DFT results

[rev-vdW-DF2 on r²SCAN+rVV10 geometries] amorphous Na2Si2O5, reaction Si-O + H2O → Si-OH + H-O of one molecule with one Si-O bond, at one 1.56 Å bond picked as typical, with the attacked Si bonded to 4 O, and the leaving O to 1 Si and 3 Na at angles of 112°, 113° and 144° to the bond (remark: the same calculation in r2SCAN+rVV10 missed its lab check on reaction energies; a learned potential made the glass; other bonds change too; the search is unsure in glasses with a metal; the attacked bond doesn't fully break; includes a lasting rearrangement of the glass): ΔE_rxn (vs. free molecule + empty glass, negative = favourable) = 0.23 eV
[ωB97M-V/SMD//B3LYP-D4] process H₂O + GeH₂F(GeH₃) → H₂ + GeHF(OH)(GeH₃) in the aqueous phase, undissociated molecules at 1 mol/L in pure water, no explicit solvent (remark: checked against only a few measurements): G(products) − G(reactants) at 25 °C = -18.3 kJ mol⁻¹, electronic reaction energy ΔE = -7.9 kJ mol⁻¹
[DFT (r2SCAN)] TiSi₂ (#70), bound Cl–vacancy pair, with the vacancy on the Si site,, Cl next to 5 Ti and 9 Si (remark: not checked against measurements): ZPE-uncorrected E_bind(Cl_i–vacancy) with attraction taken as positive = 4.83 eV, E_bind(Cl_i–vacancy) incl. ZPE (attraction positive) = 4.82 eV
[transition-state theory on optB88-vdW//r²SCAN+rVV10] bare (110) face of tungsten, trimethylaluminium adsorbed on a full inhibitor layer of (dimethylamino)trimethylsilane (bound by SiMe3(NMe2) → SiC5H14N* + ½ H2; 2.0 per nm²), 1.48 nm² cell, gas at 10 Pa (remark: not checked against measurements; with estimated vibrations): log10 of the equilibrium fractional coverage by the intact molecule at 250 °C, ignoring reactions = -7.1
[ωB97M-V/SMD//B3LYP-D4] intermediate that forms as the OH⁻ ion splits the Si–N bond of an aqueous Si(CH₃)₂(NH₂)-NHSiH₃ cluster used to model SiCN, 3 further explicit waters, etchant at 1 mol/L, associative path; at this point: adduct: WBI of the Si–N bond to the leaving group = 0.74, intrinsic atomic orbital partial charge on the central silicon atom = 1.57 e, partial charge on the leaving nitrogen from intrinsic atomic orbital analysis = -1.16 e, Wiberg bond order (WBO) of the new silicon–oxygen bond = 0.35
[optB88-vdW//rev-vdW-DF2] P2_ad → 2 P_ad on Mo(110) (remark: the same calculation in rev-vdW-DF2 missed its lab check; no saddle was found on the path): maximum energy along the proposed reaction path, relative to the adsorbed reactant = 0.00 eV
[transition-state theory on HSE06-D3(BJ)//r²SCAN+rVV10] a-SiO₂ slab with 4.1 surface OH per nm², reaction O-H* + Mo(PhEt)2 → O-Mo(PhEt)(PhEt·H)* (Mo(PhEt)2 = bis(ethylbenzene)molybdenum) at a full inhibitor layer of bis(dimethylamino)dimethylsilane (bound by SiMe2(NMe2)2 + H* → SiC4H12N* + C2H7N; 2.1 per nm²), less one molecule per cell,, 1.45 nm² cell, gas at 10 Pa (remark: not checked against measurements; a lower path may exist; a spectator ligand has slipped on or left its metal; an unconfirmed saddle; one patch of a glass that a learned potential made; the reference layer relaxed to a lower form; the slab has a lower form; with estimated vibrations): log10 of the site-normalized net reaction rate in s⁻¹ at 150 °C, with competing channels neglected = -23.7, log10 of the site-normalized net reaction rate in s⁻¹ at 250 °C, with competing channels neglected = -19.5, log10 of the site-normalized net reaction rate in s⁻¹ at 350 °C, with competing channels neglected = -16.8
[DD-RSH-CAM] 2H-WSe₂ (#194), Li incorporated on the W sublattice (remark: a lower state may be missing): 300 K emission peak width (FWHM) for capture of a VBM hole by the -2 charge state = 0.17 eV
[r²SCAN+rVV10] lone rhenium atom on a free-standing one-layer 1H-MoS₂ membrane with one vacant S column (two S atoms missing), where it lands, in a periodic sheet of 79 atoms: top filled electronic level, measured from the vacuum level on the side where the atom sits = -5.23 eV, LUMO level, with the atom-side vacuum level as zero = -4.67 eV
[HISS] m-ZrO₂, vacant O site, on the O site with 4 Zr neighbours at a mean 2.21 Å, net spin 1 μB at charge +1 and 0 μB at charge 0, in a metastable form at charge +1: generalized coordinate change ΔQ, charge states +1/0 = 2.06 amu^½ Å, ΔR_max between charge states +1 and 0 = 0.10 Å
[harmonic transition-state theory on RPBE//rev-vdW-DF2] the reaction TiCl4* + AlH2* → AlH2Cl* + TiCl3* on Al-terminated γ-TiAl(110) (remark: a bond is so stretched that an adsorbate may be little more than its pieces; may include the slab's own magnetism): log10 k_b (s⁻¹ per site, unit coverages) at 300 °C = 7.8
[B2GP-PLYP-D3(BJ)//ωB97X-D3(BJ)] electron-impact fragmentation of WF₆ gas into the cation WF₅⁺ and the atomic anion F⁻ (remark: not checked against measurements): E_th (thermochemical, 0 K) = 10.70 eV